Calculated properties

Q: What does r2SCAN give for cubic TaC?
A: The density of states within about 0.2 eV of the Fermi level is 0.305 states/eV per atom and the mean Fermi velocity is 9.956 10⁵ m/s.

Q: What does PBE give for InNbS4 (space group No. 65) (at 8 GPa)?
A: The volume is 20.8 Å³ per atom.

Task: estimate the PBEsol result for MnFe2Ni3 (space group No. 10) (-2.25% biaxial strain in the (001) plane) (remark: doubtful).
Answer: energy relative to the unstrained cell 15.51 meV/atom

Task: estimate the PBE result for Ba3V2O7 (space group No. 139).
Answer: bulk modulus 111 GPa